crystal	space group	method	electronic DOS at the Fermi energy [per eV per atom]
AlRu2	Cmcm	r2SCAN	0.73
Zn2La2Ge	C2/m	r2SCAN	0.65